First-principles data

r²SCAN+rVV10 predicts that Ta_2 on Si(111):CH₃, one CH₃ per outermost Si atom (remark: a lower structure may have been missed; this method missed its lab check; reactions weren't searched for, so a lower one may exist) has an energy of the surface-bond-breaking configuration relative to the lowest-energy intact configuration of -5.51 eV.